Calculated properties

Q: What does rev-vdW-DF2 give for neutral magnesium on the ruthenium site (MgRu) in MgRuAs in No. 62 (supercell of 24 atoms)?
A: The DOS within ~0.4 eV of EF is 0.417 states/eV per atom.

Q: What does LDA give for LaNi4Si2 in I4/mcm?
A: The DOS within ~0.4 eV of EF is 0.644 states/eV per atom.

Q: What does PBEsol give for Nb substituting for Pt in L12 CrPt3 in Pm-3m (1 in 24)?
A: The DOS within ~0.4 eV of EF is 1.020 states/eV per atom, the DOS spin polarization near EF is 52.63 %, the total spin moment ms of the cell is 21.71 Bohr magnetons and the largest on-site spin moment is 2.813 Bohr magnetons.

Task: estimate the r2SCAN result for a neutral nickel-site vacancy (VNi) (site 2 of 2) in UNi2 in No. 194 (supercell of 36 atoms).
Answer: DOS within ~0.4 eV of EF 1.378 states/eV per atom, DOS spin polarization near EF 31.11 %, total spin moment ms of the cell 20.08 Bohr magnetons and largest on-site spin moment 1.569 Bohr magnetons

Q: What does HSE06 give for EuRhSi3 in No. 107?
A: The DOS within ~0.4 eV of EF is 0.332 states/eV per atom, the DOS spin polarization near EF is 15.15 % and the largest on-site spin moment is 6.834 Bohr magnetons.

Task: estimate the PBEsol result for S substituting for As (site 1 of 2) in In5N2As3 in Imm2 (1 in 9) (remark: doubtful: it relaxed to a cell whose proportions differ from the given one's by over 8%).
Answer: DOS within ~0.4 eV of EF 0.138 states/eV per atom

Task: estimate the PBEsol result for magnesium-site aluminum (AlMg) in BaMg2Au4Zn in No. 166 (dopant: Al, 12.5%).
Answer: DOS within ~0.4 eV of EF 0.382 states/eV per atom

Q: What does r2SCAN give for chromium-site tin (SnCr) (site 1 of 2) in Cr3C2 in No. 63 (1 in every 18 substituted)?
A: The DOS within ~0.4 eV of EF is 0.723 states/eV per atom.